{"formula": "α-cristobalite SiO2(101) slab bearing 4.9 single silanols (≡Si-OH) per square nanometer of surface", "case": "band of the Mo-N stretch of NH bonded to Mo and N (one mode per cell) at the reacting site after the step O-MoCl4* + N2H4 → O-MoCl3(NHNH2)* + HCl (earlier: MoCl5 binds at O-H and loses Cl as HCl), supercell cross-section 1.6 nm²", "xc": "r2SCAN+rVV10", "remark": "not checked against measurements; the product may have lower forms", "IR intensity per cell with the field normal to the surface [km/mol]": 2.5}